Calculated properties

1. N_O defect near the interface between amorphous HfO2 and the amorphous InGa3Zn2O8 beneath it, site with 1 Ga, 1 Hf and 1 Zn neighbors in amorphous InGa3Zn2O8, 0.6 Å away from interface 1: r²SCAN (remark: one site in one model; a metastable level in HSE06; the glass itself may hold the carrier; includes a wider rearrangement of the stack; not converged with the cell's size; the same calculation in HSE06 missed its lab check) transition level above valence band of amorphous InGa3Zn2O8 (+4/+3) 1.14 eV